Calculated properties

Compound, System, Method, Remark, Result
bulk InSb (F-43m) in which 1.56% of the indium sites are occupied by carbon (impurity density 2.3×10²⁰ cm⁻³), "neutral dopant repeated periodically, cell clamped at the dopant-free r2SCAN+rVV10 lattice, SO coupling ignored", TASK on r2SCAN geometries, not checked against measurements; one dopant per cell can't show mixed charge states, number of free carriers per dopant atom in the host bands 0.00
"Se-substituted 2H-MoTe₂ (P63/mmc, 2.08% of Te replaced, N_Se = 5.4×10²⁰ cm⁻³)", "layered bulk, periodic dopants (q = 0), undoped r2SCAN+rVV10 cell, w/o SOC", HSE06 on r2SCAN+rVV10 geometries, not checked against measurements, number of free carriers per dopant atom in the host bands 0.00; computed forbidden energy gap of the dopant-free host 1.180 eV; computed occupied–unoccupied gap of the doped cell on the sampled k-grid 1.184 eV
"heavily yttrium-doped InP (F-43m, 1.2×10²¹ dopant atoms/cm³ on 6.25% of the indium sites)", "neutral dopant repeated periodically, cell clamped at the dopant-free r2SCAN+rVV10 lattice, SO coupling ignored", LAK on r2SCAN geometries, not checked against measurements, number of free carriers per dopant atom in the host bands 0.00
"Pb-substituted β-Ga₂O₃ (C2/m, Pb on Ga sites, Pb/(Pb+Ga) = 4.17 at.%, 1.6×10²¹ cm⁻³)", "dopants: neutral and periodic, site neighbors: 6 O, lattice: undoped r2SCAN, site symmetry: m, SOC: off", LAK on r2SCAN geometries, "not checked against measurements; another form is close in energy, and other methods may prefer it; one dopant per cell can't show mixed charge states", number of free carriers per dopant atom in the host bands 0.00
"Ge-substituted 2H-MoTe₂ (P63/mmc, 2.08% of Te replaced, N_Ge = 5.4×10²⁰ cm⁻³)", "layered bulk, periodic dopants (q = 0), undoped r2SCAN+rVV10 cell, w/o SOC", TASK on r2SCAN+rVV10 geometries, not checked against measurements; one dopant per cell can't show mixed charge states, number of free carriers per dopant atom in the host bands 0.00
"C-substituted 2H-WSe₂ (P63/mmc, 2.08% of Se replaced, N_C = 6.7×10²⁰ cm⁻³)", "layered bulk, periodic dopants (q = 0), undoped r2SCAN+rVV10 cell, w/o SOC", r2SCAN on r2SCAN+rVV10 geometries, not checked against measurements; one dopant per cell can't show mixed charge states, number of free carriers per dopant atom in the host bands 0.00
"Re-substituted 2H-MoTe₂ (P63/mmc, 2% of Mo replaced, N_Re = 2.6×10²⁰ cm⁻³)", "no SOC, bulk layered, periodic neutral dopants at the undoped r2SCAN+rVV10 lattice constants, mm2 site", LAK on r2SCAN+rVV10 geometries, "not checked against measurements; another form is close in energy, and other methods may prefer it; one dopant per cell can't show mixed charge states", number of free carriers per dopant atom in the host bands 0.00
bulk InAs (F-43m) in which 1.56% of the indium sites are occupied by aluminum (impurity density 2.8×10²⁰ cm⁻³), "neutral dopant repeated periodically, cell clamped at the dopant-free r2SCAN+rVV10 lattice, SO coupling ignored", LAK on r2SCAN geometries, not checked against measurements, number of free carriers per dopant atom in the host bands 0.00
bulk AlAs (F-43m) in which 1.56% of the arsenic sites are occupied by oxygen (impurity density 3.4×10²⁰ cm⁻³), "ordered neutral dopants, r2SCAN lattice parameters of the pristine host, site symmetry 3m, spin-orbit coupling neglected", r2SCAN, not checked against measurements; one dopant per cell can't show mixed charge states, number of free carriers per dopant atom in the host bands 0.00
InGaZnO4 (R3m) with Sc on 11.1% of the In sites (1.4×10²¹ cm⁻³), "crystal with Ga and Zn in separate layers, periodic array of neutral dopants, at the undoped r2SCAN lattice, no spin-orbit coupling", TASK on r2SCAN geometries, not checked against measurements, number of free carriers per dopant atom in the host bands 0.00
"silicon-doped TiO₂ in the anatase (I41/amd) structure (Si on 6.25% of Ti sites, 1.8×10²¹ Si atoms per cm³)", "neutral dopants on a regular lattice, r2SCAN cell of the dopant-free crystal, SOC off", LAK on r2SCAN geometries, not checked against measurements, number of free carriers per dopant atom in the host bands 0.00